Simulation summary

crystal  symmetry  case  theory  separation of the Cr acceptor level E_A from the nearer of E_V and E_C [eV]
monocalcium gallate  P21/c  chromium at the gallium position  derived from HSE06, and from the study of a defect (r2SCAN, against HSE06's band edges)  0.02
ZnBeGe2N4  I-4  chromium at the germanium position  derived from HSE06, and from the study of a defect (r2SCAN, against HSE06's band edges)  0.60